The (100) surface of TaNbO5 (Pmn21) (7.7 Å film) was studied in DFT-PBE, where its electron affinity χ equals 4.02 eV.
Within DFT-r2SCAN, a monoclinic SnGeS2(0 1 0) slab (Cm) (3.9 Å film) is found to have a calculated E_g (direct) of 1.676 eV.
Within DFT (LDA), monoclinic Ag3LiPt2H4 (C2) is found to have a volume per atom of 10.7 Å3/atom.
Within DFT (LDA), a neutral Sb interstitial in InGaAsSb (R3m) (52-atom cell, from the pure elements) is found to have a ΔE_f of 2.19 eV.
ScAlCl6 (R-3) was studied in RPBE, where its calculated E_g equals 3.08 eV.
Within DFT-r2SCAN, the (110) surface of TaC (F-43m) (5.1 Å film) is found to have an electron work function of 3.97 eV. Experimentally, TaC (Fm-3m) has a work function of 3.7 eV (vacuum work function).
PdSe (P63/mmc) was studied in DFT (LDA), where its average DOS within approximately ±0.4 eV of the Fermi level equals 0.542 states/eV per atom.
Within r2SCAN+rVV10, the neutral v_S defect in rhombohedral manganese sulfide (R-3m) (28-atom cell, S-rich) (remark: doubtful: it includes the strain energy of another functional's geometry) is found to have a ΔE_f of 4.23 eV.
Within HSEsol, tetragonal germanium dioxide is found to have a calculated largest eigenvalue gap in the neighborhood of the Fermi level of 3.364 eV and a calculated E_LUMO − E_HOMO of 3.364 eV. In the lab, GeO2 (P42/mnm) shows a band gap of 4.68 eV (rutile).
orthorhombic NiCo2Si6 (Immm) was studied in DFT (LDA) (remark: doubtful: it includes the strain energy of another functional's geometry), where its formation energy per atom equals -0.50 eV atom⁻¹.
Within AM05, the Fe_Ni defect in skutterudite NiSb3 (12.5% Fe) (remark: doubtful) is found to have an average DOS within approximately ±0.4 eV of the Fermi level of 0.448 states/eV per atom.
A (110)-oriented film of indium antimonide (about 12 Å thick, with Bi for the outermost Sb) was studied in DFT-PBEsol, where its mean nearest-neighbour distance equals 2.823 Å, its vertical distance between the top and bottom atoms equals 9.988 Å and its separation between a replacement atom and the closest atom in the rest of the thin film equals 2.865 Å.
Within DFT-PBE, an orthorhombic NbTaTiC3(0 1 0) slab (Imm2) (6.7 Å film) is found to have an average DOS within approximately ±0.2 eV of the Fermi level of 0.268 states/eV per atom.
Within DFT-HSE06, an orthorhombic Zn2CdMgO4(0 1 0) slab (Amm2) (3.9 Å film) (remark: doubtful) is found to have an electron work function of 5.82 eV.
The Sb_Te defect in 1T-zirconium ditelluride (1 in 18) was studied in r2SCAN+D3(BJ), where its average DOS within approximately ±0.4 eV of the Fermi level equals 0.252 states/eV per atom.
a hexagonal Ni2CaSi(10-10) slab (P6_3/mmc) (6.8 Å film) was studied in DFT-PBEsol, where its calculated E_g equals 0.00 eV.
Within r2SCAN+D3(BJ), the neutral v_W defect in tungstenite (tungsten disulfide) (P6_3/mmc) (24-atom cell) is found to have a calculated E_LUMO − E_HOMO of 0.000 eV.
Within GW (G0W0 from PBE), monoclinic Al2GaInN4 (Pm) is found to have a calculated E_g of 2.83 eV.
Within HSE06@PBE, rhombohedral AlInCTe (R3m) is found to have a calculated largest eigenvalue gap in the neighborhood of the Fermi level of 1.111 eV and a calculated E_LUMO − E_HOMO of 1.111 eV.
Within MACE-MPA-0 (machine-learned potential), a monoclinic Al3Ag(0 0 1) slab (C2/m) (14.9 Å film) is found to have a surface energy per unit area of 0.75 J/m².
Within optB88-vdW, a fluorite-type cobalt disilicide(1 1 1) slab (Fm-3m) (12.3 Å film) is found to have an electron work function of 5.21 eV. As measured, CoSi2 (Fm-3m) has a work function of 4.4 eV.
MoGeSi (Cmcm) was studied in DFT-PBE, where its lowest ω_opt(Γ) (< 0 if imaginary) equals 150.5 cm^-1.
Within SevenNet-0+D3(BJ) (machine-learned potential), monoclinic B2PN (Cm) is found to have a longitudinal wave speed c_L in a polycrystal of 8.808 km/s, a polycrystalline shear wave velocity of 5.004 km/s and a θ_D from elastic constants of 822.8 K.
a cubic FeSr2H6(1 1 1) slab (Fm-3m) (17.2 Å film) was studied in DFT-PBE (remark: doubtful), where its ionization potential (IP) equals 2.39 eV.